At the r2SCAN+rVV10 level, the (10-10) surface of Y3Rh2NiIn3 in P-62m (6.4 Å film) shows a density of states within about 0.2 eV of the Fermi level of 0.627 states/eV per atom.